Calculated properties

Crystal	Symmetry	System	Theory	Remark	Result
Rb2SnBr3I3	Fmm2	-	PBE	doubtful: it includes the strain energy of another functional's geometry	formation energy per atom -1.13 eV/atom
HfZrSe2Te2	P2/m	two-dimensional (2D) nanosheet, 1-layer	r2SCAN	-	electron work function 4.98 eV
SnP2O7	P-1	substitutional arsenic on the oxygen site (site 5 of 7), 1/28 substitution	PBE	-	net spin magnetic moment per cell 1 μB; highest spin moment of any atom 0.320 μB
LiOH	P4/nmm	neutral Li vacancy, 48-atom cell, from the pure elements	PBEsol+D3(BJ)	doubtful: it includes the strain energy of another functional's geometry	E_form 5.19 eV